La4AsPS2 (P2/m); r2SCAN+rVV10; elastic constant C46: 23.9 GPa
Sc2Ag2GeO6 (C2/m); r²SCAN; elastic constant C44: 5.3 GPa; elastic constant C55: 7.3 GPa; elastic constant C66: 81.9 GPa; elastic constant C15: 5.9 GPa; elastic constant C25: 6.2 GPa; elastic constant C35: 22.1 GPa
CN (Pnnm); r²SCAN; elastic constant C11: 698 GPa; elastic constant C12: 207 GPa; elastic constant C13: 145 GPa; elastic constant C22: 547 GPa; elastic constant C23: 88.2 GPa; elastic constant C33: 1249 GPa
MnCaBa2O6 (C2/c); r2SCAN+U; elastic constant C46: 13.5 GPa